Computed values

DFT (r2SCAN) run on Au3Ga2Sn in Pmma finished: reflectivity at 450 nm = 69 %, reflectivity at 550 nm = 70 %, reflectivity at 633 nm = 68 %, reflectivity at 650 nm = 69 %
DFT (r2SCAN) run on Ti6CoSe2 in P-62m, no. 189 finished: reflectivity at 450 nm = 48 %, reflectivity at 550 nm = 56 %, reflectivity at 633 nm = 61 %, reflectivity at 650 nm = 62 %
DFT (r2SCAN) run on YPd4CuIn2 in R-3m finished: reflectivity at 450 nm = 40 %, reflectivity at 550 nm = 49 %, reflectivity at 633 nm = 61 %, reflectivity at 650 nm = 63 %
r2SCAN+rVV10 run on AgTeSe3 in C2/m, no. 12 finished: reflectivity at 450 nm = 38 %, reflectivity at 550 nm = 36 %, reflectivity at 633 nm = 32 %, reflectivity at 650 nm = 32 %
DFT (r2SCAN) run on Y2Pd3Ag4 in C2/m, no. 12 finished: reflectivity at 450 nm = 45 %, reflectivity at 550 nm = 44 %, reflectivity at 633 nm = 42 %, reflectivity at 650 nm = 42 %
DFT (r2SCAN) run on BaCa2Ge4 in Immm, no. 71 finished: reflectivity at 450 nm = 43 %, reflectivity at 550 nm = 38 %, reflectivity at 633 nm = 36 %, reflectivity at 650 nm = 34 %
r2SCAN+rVV10 run on Ba2Pd3AuSb4 in P-4m2 finished: reflectivity at 450 nm = 37 %, reflectivity at 550 nm = 37 %, reflectivity at 633 nm = 47 %, reflectivity at 650 nm = 48 %
DFT (r2SCAN) run on Ta2VMn in P4/mmm, no. 123 finished: reflectivity at 450 nm = 54 %, reflectivity at 550 nm = 56 %, reflectivity at 633 nm = 54 %, reflectivity at 650 nm = 54 %
DFT (r2SCAN) run on RuIrPdPt in P4mm finished: reflectivity at 450 nm = 73 %, reflectivity at 550 nm = 77 %, reflectivity at 633 nm = 81 %, reflectivity at 650 nm = 81 %
DFT (r2SCAN) run on Pd2In in Pnma, no. 62 finished: reflectivity at 450 nm = 52 %, reflectivity at 550 nm = 58 %, reflectivity at 633 nm = 65 %, reflectivity at 650 nm = 65 %
r2SCAN+rVV10 run on Nb2S in P4/nmm, no. 129 finished: reflectivity at 450 nm = 51 %, reflectivity at 550 nm = 53 %, reflectivity at 633 nm = 55 %, reflectivity at 650 nm = 56 %
DFT (r2SCAN) run on Zr3CSe3 in P21/m, no. 11 finished: reflectivity at 450 nm = 33 %, reflectivity at 550 nm = 36 %, reflectivity at 633 nm = 41 %, reflectivity at 650 nm = 41 %
DFT (r2SCAN) run on Ti9C2N4 in P-3c1, no. 165 finished: reflectivity at 450 nm = 44 %, reflectivity at 550 nm = 48 %, reflectivity at 633 nm = 51 %, reflectivity at 650 nm = 51 %
DFT (r2SCAN) run on Ag5Al3 in P1, no. 1 finished: reflectivity at 450 nm = 70 %, reflectivity at 550 nm = 71 %, reflectivity at 633 nm = 72 %, reflectivity at 650 nm = 72 %
DFT (r2SCAN) run on antiperovskite Fe3SnC in Pm-3m finished: reflectivity at 450 nm = 45 %, reflectivity at 550 nm = 46 %, reflectivity at 633 nm = 45 %, reflectivity at 650 nm = 46 %
DFT (r2SCAN) run on SrAgZn in P-6m2, no. 187 finished: reflectivity at 450 nm = 72 %, reflectivity at 550 nm = 66 %, reflectivity at 633 nm = 63 %, reflectivity at 650 nm = 62 %
DFT (r2SCAN) run on La5Ir2AuIn2 in P4/mbm, no. 127 finished: reflectivity at 450 nm = 48 %, reflectivity at 550 nm = 50 %, reflectivity at 633 nm = 54 %, reflectivity at 650 nm = 55 %
DFT (r2SCAN) run on Pt5Ag6 in C2/m finished: reflectivity at 450 nm = 55 %, reflectivity at 550 nm = 60 %, reflectivity at 633 nm = 63 %, reflectivity at 650 nm = 64 %
DFT (r2SCAN) run on MgRh2B2 in Fddd, no. 70 finished: reflectivity at 450 nm = 47 %, reflectivity at 550 nm = 48 %, reflectivity at 633 nm = 52 %, reflectivity at 650 nm = 51 %
DFT (r2SCAN) run on LiAg3Ir2O6 in C2/m, no. 12 finished: reflectivity at 450 nm = 33 %, reflectivity at 550 nm = 30 %, reflectivity at 633 nm = 29 %, reflectivity at 650 nm = 28 %
DFT (r2SCAN) run on Rh2SiSb in Pmc21, no. 26 finished: reflectivity at 450 nm = 49 %, reflectivity at 550 nm = 51 %, reflectivity at 633 nm = 48 %, reflectivity at 650 nm = 48 %
DFT (r2SCAN) run on Ni5Ga2Ge in I4/mmm, no. 139 finished: reflectivity at 450 nm = 47 %, reflectivity at 550 nm = 58 %, reflectivity at 633 nm = 64 %, reflectivity at 650 nm = 65 %
r2SCAN+rVV10 run on Bi2SbTe in R-3m finished: reflectivity at 450 nm = 90 %, reflectivity at 550 nm = 89 %, reflectivity at 633 nm = 88 %, reflectivity at 650 nm = 88 %
DFT (r2SCAN) run on MoNiSi in Pnma, no. 62 finished: reflectivity at 450 nm = 49 %, reflectivity at 550 nm = 54 %, reflectivity at 633 nm = 54 %, reflectivity at 650 nm = 55 %
DFT (r2SCAN) run on ordered Sc3AsTe1.5Se0.5 in C2/m, no. 12 finished: reflectivity at 450 nm = 28 %, reflectivity at 550 nm = 28 %, reflectivity at 633 nm = 29 %, reflectivity at 650 nm = 29 %
DFT (r2SCAN) run on Y2In2AlSn3 in Pmmm, no. 47 finished: reflectivity at 450 nm = 68 %, reflectivity at 550 nm = 71 %, reflectivity at 633 nm = 71 %, reflectivity at 650 nm = 71 %
DFT (r2SCAN) run on Cu6Sn5 in C2/c, no. 15 finished: reflectivity at 450 nm = 73 %, reflectivity at 550 nm = 79 %, reflectivity at 633 nm = 78 %, reflectivity at 650 nm = 78 %
DFT (r2SCAN) run on AgSn4 in P4/nbm, no. 125 finished: reflectivity at 450 nm = 74 %, reflectivity at 550 nm = 76 %, reflectivity at 633 nm = 78 %, reflectivity at 650 nm = 79 %
DFT (r2SCAN) run on Ti4Ru5In in P4/mmm, no. 123 finished: reflectivity at 450 nm = 62 %, reflectivity at 550 nm = 58 %, reflectivity at 633 nm = 58 %, reflectivity at 650 nm = 58 %
DFT (r2SCAN) run on CaNi2AsP in I4mm, no. 107 finished: reflectivity at 450 nm = 46 %, reflectivity at 550 nm = 49 %, reflectivity at 633 nm = 44 %, reflectivity at 650 nm = 44 %
DFT (r2SCAN) run on RhZn3Ga in P213 finished: reflectivity at 450 nm = 58 %, reflectivity at 550 nm = 53 %, reflectivity at 633 nm = 56 %, reflectivity at 650 nm = 57 %
r2SCAN+rVV10 run on Sb3Te2Se2 in C2/m, no. 12 finished: reflectivity at 450 nm = 63 %, reflectivity at 550 nm = 61 %, reflectivity at 633 nm = 63 %, reflectivity at 650 nm = 63 %